{"compound": "Ga-Zn-O in the amorphous phase (Ga:Zn at. ratio 1:5)", "system": "Zn atom (with a share of the trapped electrons; neighbours O at 1.96 and 2.00 Å; H at 2.09 Å; nearest metal Zn at 2.46 Å; 1.55 Å from the defect) at an O vacancy holding one H (charge -1; as H on metal; the missing O was bonded to 4 Zn; nearest metals Zn at 1.6 Å, Zn at 1.8 Å, Zn at 2.1 Å, Zn at 2.3 Å and Zn at 3.1 Å)", "method": "r2SCAN meta-GGA", "remark": "not checked against measurements; a learned potential made the glass; it may ionize in a larger cell; metals trap two of the electrons, and in HSE06 such forms are almost never as stable as charge +1; without the cell's charged background, about 0.2 eV higher per unit of positive charge; with the core hole its sign may differ", "initial-state Zn 1s core-level shift (CLS) from the mean Zn binding energy in the defect-free film [eV]": 0.81, "initial-state Zn 1s core-level shift (CLS) from the same atom's binding energy in the pristine structure [eV]": 0.77}
{"compound": "Ga-Zn-O in the amorphous phase (Ga:Zn at. ratio 1:2)", "system": "Zn atom (neighbours O at 1.92, 1.97, 1.97 and 2.12 Å; nearest metal Ga at 2.79 Å), quenched sample no. 6, free of defects", "method": "r2SCAN meta-GGA", "remark": "not checked against measurements; a learned potential made the glass", "initial-state Zn 1s core-level shift (CLS) from the mean Zn binding energy in the defect-free film [eV]": -0.03}
{"compound": "amorphous 2:3:1 indium-gallium-zinc oxide", "system": "Zn atom (bonded to 4 O; 3.25 Å from the defect) at interstitial H (charge -1; as a hydroxyl; nearest metals Ga at 2.1 Å, Ga at 2.3 Å, In at 2.4 Å, Zn at 2.7 Å and Zn at 3.2 Å)", "method": "r2SCAN meta-GGA", "remark": "not checked against measurements; a learned potential made the glass; the structure isn't a minimum in HSE06; metals trap two of the electrons, and in HSE06 such forms are almost never as stable as charge +1; without the cell's charged background, about 0.2 eV higher per unit of positive charge; with the core hole its sign may differ", "initial-state Zn 1s core-level shift (CLS) from the mean Zn binding energy in the defect-free film [eV]": -0.08, "initial-state Zn 1s core-level shift (CLS) from the same atom's binding energy in the pristine structure [eV]": 0.00}
{"compound": "low-density amorphous InGaZnO4 (5.53 g/cm³)", "system": "Zn atom (neighbours O at 1.87, 1.94, 2.09 and 2.10 Å; nearest metal Zn at 2.85 Å; 2.52 Å from the defect) at interstitial H (charge +1; as a hydroxyl; nearest metals Ga at 2.3 Å, Zn at 2.4 Å, Zn at 2.5 Å, Zn at 2.5 Å and Ga at 2.9 Å)", "method": "r2SCAN meta-GGA", "remark": "not checked against measurements; a learned potential made the glass; without the cell's charged background, about 0.2 eV higher per unit of positive charge; with the core hole its sign may differ", "initial-state Zn 1s core-level shift (CLS) from the mean Zn binding energy in the defect-free film [eV]": 0.39, "initial-state Zn 1s core-level shift (CLS) from the same atom's binding energy in the pristine structure [eV]": 0.63}
{"compound": "In-Zn-O in the amorphous phase (In:Zn at. ratio 1:5)", "system": "Zn atom (bonded to 4 O; 3.77 Å from the defect) at interstitial H (charge -1; as H on metal; nearest metals Zn at 1.6 Å, Zn at 1.6 Å, Zn at 2.6 Å, Zn at 2.7 Å and Zn at 2.9 Å)", "method": "r2SCAN meta-GGA", "remark": "not checked against measurements; a learned potential made the glass; the structure isn't a minimum in HSE06; usually not the lowest form at this charge; includes a lasting rearrangement of the glass; without the cell's charged background, about 0.2 eV higher per unit of positive charge; with the core hole its sign may differ", "initial-state Zn 1s core-level shift (CLS) from the mean Zn binding energy in the defect-free film [eV]": 0.20, "initial-state Zn 1s core-level shift (CLS) from the same atom's binding energy in the pristine structure [eV]": -0.03}
{"compound": "amorphous 2:1:3 indium-gallium-zinc oxide", "system": "Zn atom (bonded to 4 O; 2.55 Å from the defect) at an O vacancy (charge +2; the missing O was bonded to 2 In and 2 Zn; nearest metals In at 2.4 Å, In at 2.4 Å, Zn at 2.6 Å, Zn at 3.4 Å and Zn at 3.5 Å)", "method": "r2SCAN meta-GGA", "remark": "not checked against measurements; a learned potential made the glass; without the cell's charged background, about 0.2 eV higher per unit of positive charge; with the core hole its sign may differ", "initial-state Zn 1s core-level shift (CLS) from the mean Zn binding energy in the defect-free film [eV]": 0.29, "initial-state Zn 1s core-level shift (CLS) from the same atom's binding energy in the pristine structure [eV]": 0.42}
{"compound": "In-Zn-O in the amorphous phase (In:Zn at. ratio 1:2)", "system": "Zn atom (bonded to 4 O; 3.29 Å from the defect) at interstitial H (charge +1; as a hydroxyl; nearest metals Zn at 2.3 Å, Zn at 2.5 Å, In at 2.7 Å, In at 2.7 Å and In at 2.7 Å)", "method": "r2SCAN meta-GGA", "remark": "not checked against measurements; a learned potential made the glass; without the cell's charged background, about 0.2 eV higher per unit of positive charge; with the core hole its sign may differ", "initial-state Zn 1s core-level shift (CLS) from the mean Zn binding energy in the defect-free film [eV]": 0.17, "initial-state Zn 1s core-level shift (CLS) from the same atom's binding energy in the pristine structure [eV]": 0.04}
{"compound": "amorphous In-Ga-Zn oxide (In:Ga:Zn = 1:1:2)", "system": "Zn atom (bonded to 4 O; 2.54 Å from the defect) at interstitial H (charge +1; as a hydroxyl; nearest metals Ga at 2.4 Å, Zn at 2.5 Å, Ga at 2.7 Å, Zn at 2.8 Å and In at 2.9 Å)", "method": "r2SCAN meta-GGA", "remark": "not checked against measurements; a learned potential made the glass; without the cell's charged background, about 0.2 eV higher per unit of positive charge; with the core hole its sign may differ", "initial-state Zn 1s core-level shift (CLS) from the mean Zn binding energy in the defect-free film [eV]": 0.35, "initial-state Zn 1s core-level shift (CLS) from the same atom's binding energy in the pristine structure [eV]": 0.58}